Mg4ZnSe2Te3 (R3m) was studied in PET-OMat-S (machine-learned potential), where its incompressibility equals 38 GPa.

AuAlS2 (Pccm, No. 49) was studied in optB88-vdW, where its incompressibility equals 28 GPa.

Within PET-MAD-S 1.6 (machine-learned potential), AgCu2SbTe4 (I-42m, No. 121) is found to have an incompressibility of 46 GPa.

Sn2Si7C (R3m, No. 160) was studied in PBEsol, where its incompressibility equals 86 GPa.